Computed values

| Formula | Case | Theory | Shortest intracluster Cu–Cu distance [Å] | Minimum distance to surface H atoms [Å] | Overall charge state of the cluster from Bader charge analysis [e] | Hirshfeld-partitioned net spin moment on the supported cluster [Bohr magnetons] | Cluster–substrate binding energy excluding the relaxation of the detached cluster (positive = bound) [eV] |
|---|---|---|---|---|---|---|---|
| Cu_6 on Si(111):CH3, one CH3 per outermost Si atom | lowest-energy structure lying parallel to the surface | r2SCAN+rVV10 | 2.31 | 2.02 | 0.07 | 0.0 | 1.04 |